Compound; Space group; Functional; Result; expt.
MnRh3In2; P-3m1, no. 164; r²SCAN; "magnetisation 0.59 T; spin polarisation at Fermi level -7 %"; -
La5Mg4Cu; P4/mmm, no. 123; r²SCAN; "magnetisation 0.013 T; spin polarisation at Fermi level -5 %"; -
HgCr4Se8; F-43m; r²SCAN; "magnetisation 0.40 T; spin polarisation at Fermi level 43 %"; -
C12H32CuF2N4O4; P-1, no. 2; r²SCAN+rVV10; magnetisation 0.028 T; -
Ba2Pt3SbO12; R-3m, no. 166; r²SCAN; "magnetisation 0.14 T; spin polarisation at Fermi level -99 %"; -
zeta phase FeZn13; -; r²SCAN; "magnetisation 0.087 T; spin polarisation at Fermi level -6 %"; -
Bi5In2O12; C2/m, no. 12; r²SCAN; "magnetisation 0.041 T; spin polarisation at Fermi level -56 %"; -
TiPdCuAu; I-4m2, no. 119; r²SCAN; "magnetisation 0.12 T; spin polarisation at Fermi level 29 %"; -
Fe5Ge3; C2/c, no. 15; r²SCAN; "magnetisation 1.37 T; spin polarisation at Fermi level -37 %"; Fe5Ge3 (B8_2, P63/mmc): saturation moment per atom = 1 μB (0 K)
FeCo3; Pm-3m, no. 221; r²SCAN; "magnetisation 2.15 T; spin polarisation at Fermi level -54 %"; -
Tl2HgUCl6; P1, no. 1; r²SCAN+U; magnetisation 0.062 T; -
TaVNi; Imma, no. 74; r²SCAN; "magnetisation 0.23 T; spin polarisation at Fermi level -7 %"; -
brannerite-type manganese metavanadate; -; r²SCAN+U; magnetisation 0.57 T; -
Ba2FeV2O9; P21/m; r²SCAN+U; magnetisation 0.22 T; -
CsCe2Br7; Pnma, no. 62; r²SCAN+U; magnetisation 0.062 T; -
Y11Mg9Pt4; Cmmm, no. 65; r²SCAN; "magnetisation 0.017 T; spin polarisation at Fermi level -1 %"; -